Au2Cu3NiIn2 (Amm2) / r2SCAN meta-GGA / density of states within about 0.2 eV of the Fermi level 0.355 states/eV per atom
orthorhombic ordered W0.25Mo0.75S1.5Se0.5 (Imm2, no. 44), +3.6% shear, axes [001] and [100] / GFN1-xTB (tight binding) (remark: doubtful: it relaxed to a cell whose proportions differ from the given one's by over 8%) / calculated band gap 0.72 eV
NbV5 (Cmmm) / EV93 / calculated band gap 0.00 eV
TaFeIrNi (Pmmm) / DFT (PBEsol) (remark: doubtful) / magnetocrystalline anisotropy (positive for an easy axis) 0.061 meV/atom / magnetocrystalline anisotropy per volume (positive for an easy axis) 0.753 MJ/m³
tetragonal Cu2PtSc2 (I4/mmm, no. 139) / r2SCAN meta-GGA / density of states within about 0.2 eV of the Fermi level 0.359 states/eV per atom
tetragonal Cr4ScC4 (I4/m, no. 87), at 2 GPa / mTASK / density of states within about 0.2 eV of the Fermi level 0.670 states/eV per atom
trigonal Sn3Br2I4 (P-3m1, no. 164), at 4 GPa / rev-vdW-DF2 / volume 33.0 Å³ per atom
CaCePd2As2 (P-3m1) / DFT (PBEsol) / energy of formation -1.08 eV per atom
tetragonal In2SmO4Cl (P4/mmm, no. 123), fixed SmBi2O4Cl cell / r2SCAN meta-GGA / calculated band gap 0.00 eV
monoclinic ordered Ag2Sn0.5Si0.5STe2 (Cm, no. 8) / DFT (PBEsol) / volume 27.3 Å³ per atom
tetragonal Cu2Sc2Ba3O5S2 (I4/mmm, no. 139), biaxial ε_∥ = -0.5%, (110) plane / MACE-MPA-0 (machine-learned potential) / volume 16.9 Å³ per atom
monoclinic MoSe2 (molybdenum diselenide) (C2/m, no. 12), biaxial ε_∥ = +2.25%, (100) plane / rVV10 / volume 21.9 Å³ per atom
monoclinic GaIn2TeSe2 (Cm, no. 8), -3% [100] uniaxial strain, lateral dimensions fixed / r2SCAN+D3(BJ) / energy relative to the unstrained cell 6.566 meV/atom / uniaxial stress, positive in tension -2.318 GPa
orthorhombic NiPd5Fe6 (Immm, no. 71) / DFT (PBEsol) / density of states within about 0.4 eV of the Fermi level 0.722 states/eV per atom / spin polarisation near the Fermi level -54.69 % / largest spin moment on one atom 2.901 μB
hexagonal ReMoTe4 (P-6m2, no. 187) / HSE06 hybrid DFT (remark: doubtful: the run may have ended in a false, metastable or unconverged electronic or spin state) / net moment 0.15 μB per atom
tetragonal MnNb8 (I4/mmm, no. 139) / MACE-MPA-0 (machine-learned potential) / lowest optical phonon at the zone centre (negative if imaginary) 114.9 cm⁻¹